crystal & case & method & remark & E(+6/+5) − E$_V$, with E$_V$ of amorphous In$_2$O$_3$ [eV] & E(+5/+2) − E$_V$, with E$_V$ of amorphous In$_2$O$_3$ [eV] \\
\hline
an O vacancy with added NH near the interface of amorphous HfO2 on amorphous In2O3 & 0.6 Å into the amorphous In2O3 from interface 1 & TASK & one site in one model; the glass itself may hold the carrier; the passivant doesn't stay bonded at the defect; the defect moves or rebonds away from this site; includes a wider rearrangement of the stack; the same calculation in HSE06 missed its lab check & 0.64 & 0.63 \\